Calculated properties

## a Si dangling bond (backed by three C) near the interface of SiO2 on 4H-SiC(11-20), 0.8 Å into the 4H-SiC from interface 2, total charge +1, reaction: Si-H + H in a bond of the channel → bare Si + H2
HSE06 results
remark: one path at one site in one model; an end point may not be fully relaxed; a higher saddle may be missing; more than one step, with one saddle converged; this method missed its lab check
reverse barrier: 1.16 eV

## aqueous conversion of [Sr(C3H2O4)(H2O)6] (square antiprismatic, singlet, ligand bound by 2 carboxyl O) to [Sr(C3H2O4)(H2O)7] (square antiprismatic, singlet, ligand bound by 1 carboxyl O), balanced by liquid water; ligand, in any protonation state: malonate
ωB97M-V/SMD//B3LYP-D4 with no outer waters results
remark: not checked against measurements
standard Gibbs energy change at 25 °C: 4.5 kJ/mol

## neutral Pt atom interacting with a neutral Au atom in vacuum, Φ = V/V$_C$, with V$_C$ the bare-nucleus Coulomb repulsion, lowest electronic state found
scalar-relativistic r2SCAN results
remark: not checked against measurements
screening function (1 Å apart): 0.00388
screening function (1.1 Å apart): 0.00269

## gas-phase reaction Te(NHtBu)2 → Te(NHtBu) + NHtBu
a collision-limit estimate on r2SCAN-D4//PBE0-D3(BJ) results
remark: not checked against measurements
log10 of an upper bound on the high-pressure rate constant in s⁻¹ (200 °C): 0.6
log10 of an upper bound on the high-pressure rate constant in s⁻¹ (300 °C): 4.2
log10 of an upper bound on the high-pressure rate constant in s⁻¹ (400 °C): 6.7

## wurtzite GaN with Zn on 8.33% of the cation sites and Zr on 8.33% of the cation sites, (0001) film at 0% biaxial strain, one quasi-random Ga40Zn4Zr4N48 cell
PBEsol results
remark: not checked against measurements
electromechanical coupling kt²: 3.5 %

## CH$_3$C(CH)CH$_2$ on Si-terminated hexagonal MoSi$_2$(10-11)
rev-vdW-DF2 results
net Bader charge on the adsorbate: -1.27 e
work function change on adsorption (one adsorbate per 1.07 nm²): -0.70 eV
highest harmonic wavenumber of the adsorbate: 3023 cm-1

## monoclinic P21/c ZrO$_2$ co-doped with Ga (6.25%) and V (6.25%) on the cation sublattice, relaxed lattice parameters and positions (zero stress), one Zr$_{28}$Ga$_2$V$_2$O$_{64}$ SQS, no configurational averaging
r2SCAN results
remark: not checked against measurements
calculated band gap (counting any defect levels): 2.35 eV

## single Ni adatom on free-standing pristine graphene under 2% biaxial tensile strain
RPBE on r2SCAN+rVV10 geometries results
remark: the same calculation in r2SCAN+rVV10 missed its lab check
binding energy (at its deepest site, against the free atom, positive if bound): 0.98 eV
energy relative to the free atom (at the transition state for passing through): 6.33 eV

## gaseous ZnMe(NHMe)
PBE0-D3(BJ) results
Zn-C distance (centre to ligand): 1.910 Å
Zn-N distance (centre to ligand): 1.801 Å
intrinsic atomic orbital charge on the central Zn: 1.25 e
Bader charge on the central Zn: 0.93 e

## a-In–Ga–Zn–O with cation ratio In:Ga:Zn = 10:1:1, O atom (bonded to 4 In; 3.70 Å from the defect) at an O vacancy holding two H (charge +2; as one H on metal and a hydroxyl; the missing O was bonded to 4 In; nearest metals In at 2.1 Å, In at 2.2 Å, In at 2.3 Å, In at 2.3 Å and In at 3.4 Å)
LAK on r2SCAN geometries results
remark: such values missed their lab check; a learned potential made the glass
quadrupole coupling C_Q of ¹⁷O: 2.58 MHz

## chlorine-terminated Si(001)-2×1 surface, reaction SiH4(g) + Cl* → SiH3* + HCl(g) (exchange with a surface group; the two bonds swap partners) at a surface Ge atom next to Ge, 2.36 nm² simulation cell
rev-vdW-DF2//r2SCAN+rVV10 results
remark: not checked against measurements; other bonds change too
reaction energy (from the separated reactants to the separated products): 0.19 eV
reaction energy (from the separated reactants to the adsorbed products, before desorption): 0.34 eV

## cubic niobium metal (Im-3m), isolated 2.99 nm thick (100) slab, 18-layer slab at 300 K, current in the [011] direction
RPBE on rescaled r2SCAN geometries results
remark: not checked against measurements
ballistic conductance per width (Fermi level shifted by -0.2 eV): 58.8 G₀/nm
ballistic conductance per width (Fermi level shifted by -0.1 eV): 54.3 G₀/nm
ballistic conductance per width (Fermi level shifted by +0.1 eV): 46.8 G₀/nm
ballistic conductance per width (Fermi level shifted by +0.2 eV): 39.4 G₀/nm